Simulation summary

When Ba2KNb3O10 (P4/mmm) is calculated with HSE06, the calculated minimum vertical gap between the valence and conduction bands is 3.24 eV and the calculated E_g (with SOC) is 2.83 eV.